Calculated properties

Q: What does ωB97X-D3(BJ) give for gaseous YCl3(PMe3)⁻ (doublet, anion of: trichloro(trimethylphosphine)yttrium)?
A: The shortest distance from the central yttrium atom to a ligand chlorine atom is 2.532 Å, the center-to-ligand d_max(Y–Cl) is 2.552 Å, the Y–P distance is 2.837 Å, the Cl-Y-Cl bond angle (min.) is 109 degrees, the maximum bond angle θ(Cl-Y-Cl) is 117 degrees and the smallest Cl–Y–P valence angle is 78 degrees.